First-principles data

* AsGeTe (space group Pnna, orthorhombic), temperature: 900, bands: hse06, carriers: electrons, doping: 19: strained cells' levels (r2SCAN, without spin-orbit coupling) electron deformation potential 1.4 eV
* Zn2SnSb2I2 (space group P-4m2), temperature: 600, bands: hse06, carriers: electrons, doping: 19: strained cells' levels (r2SCAN, without spin-orbit coupling) electron deformation potential 3.0 eV
* B3NaSi (space group Pnma, orthorhombic), temperature: 300, bands: hse06, carriers: electrons, doping: 19: strained cells' levels (r2SCAN, without spin-orbit coupling) electron deformation potential 2.1 eV
* As2BeGe (space group I-42d, tetragonal): strained cells' levels (r2SCAN, without spin-orbit coupling) electron deformation potential 1.3 eV
* SeTe2Zn3 (space group Cc, monoclinic): strained cells' levels (r2SCAN, without spin-orbit coupling) electron deformation potential 6.9 eV
* HgS (space group C2/c, monoclinic), temperature: 900, bands: hse06, carriers: electrons, doping: 19: strained cells' levels (r2SCAN, without spin-orbit coupling) electron deformation potential 2.9 eV
* Hg2Ni3O8 (space group C2/m), temperature: 900, bands: hse06, carriers: electrons, doping: 19: strained cells' levels (r2SCAN, without spin-orbit coupling) electron deformation potential 2.8 eV
* ordered Cs0.5Na0.5SnSb (space group P3m1, trigonal), temperature: 600, bands: hse06, carriers: electrons, doping: 19: strained cells' levels (r2SCAN, without spin-orbit coupling) electron deformation potential 1.8 eV
* MgTe (space group P63/mmc), temperature: 900, bands: hse06, carriers: electrons, doping: 19: strained cells' levels (r2SCAN, without spin-orbit coupling) electron deformation potential 1.4 eV
* Ag2InAlTe4 (space group I-4), temperature: 900, bands: hse06, carriers: electrons, doping: 19: strained cells' levels (r2SCAN, without spin-orbit coupling) electron deformation potential 5.4 eV
* AlSi2Te6Tl3 (space group P-31c, trigonal), temperature: 600, bands: hse06, carriers: electrons, doping: 19: strained cells' levels (r2SCAN, without spin-orbit coupling) electron deformation potential 1.0 eV
* pyrite-type CdS2, temperature: 900, bands: hse06, carriers: electrons, doping: 19: strained cells' levels (r2SCAN, without spin-orbit coupling) electron deformation potential 2.9 eV
* As2Ba3O8 (space group R-3m, rhombohedral), temperature: 900, bands: hse06, carriers: electrons, doping: 19: strained cells' levels (r2SCAN, without spin-orbit coupling) electron deformation potential 3.2 eV
* ordered In0.4Al0.6Sb (space group C2, monoclinic), temperature: 300, bands: hse06, carriers: electrons, doping: 19: strained cells' levels (r2SCAN, without spin-orbit coupling) electron deformation potential 4.2 eV
* AlGaO3 (space group R-3, rhombohedral), temperature: 300, bands: hse06, carriers: electrons, doping: 19: strained cells' levels (r2SCAN, without spin-orbit coupling) electron deformation potential 10.4 eV
* Ag2MgSiTe4 (space group I-4), temperature: 900, bands: hse06, carriers: electrons, doping: 19: strained cells' levels (r2SCAN, without spin-orbit coupling) electron deformation potential 3.3 eV
* O5Pb2W (space group C2/m, monoclinic), temperature: 900, bands: hse06, carriers: electrons, doping: 19: strained cells' levels (r2SCAN, without spin-orbit coupling) electron deformation potential 1.6 eV
* ordered CdSe0.8S0.2 (space group P3m1, trigonal): strained cells' levels (r2SCAN, without spin-orbit coupling) electron deformation potential 4.1 eV
* In2Se3 (space group P2_1, monoclinic), temperature: 600, bands: hse06, carriers: electrons, doping: 19: strained cells' levels (r2SCAN, without spin-orbit coupling) electron deformation potential 2.9 eV
* Cu2SeSiTe2 (space group Cmc2_1, orthorhombic): strained cells' levels (r2SCAN, without spin-orbit coupling) electron deformation potential 3.7 eV
* pyrite-type P2Pt (space group Pa-3, cubic), temperature: 600, bands: hse06, carriers: electrons, doping: 21: strained cells' levels (r2SCAN, without spin-orbit coupling) electron deformation potential 4.4 eV
* ordered MgSnAs0.5P1.5 (space group C2, monoclinic): strained cells' levels (r2SCAN, without spin-orbit coupling) electron deformation potential 4.3 eV
* ScSe2Tl (space group R-3m, rhombohedral), temperature: 300, bands: hse06, carriers: electrons, doping: 19: strained cells' levels (r2SCAN, without spin-orbit coupling) electron deformation potential 1.6 eV
* Cu3Se4V (space group P-43m, cubic), temperature: 300, bands: hse06, carriers: electrons, doping: 19: strained cells' levels (r2SCAN, without spin-orbit coupling) electron deformation potential 1.7 eV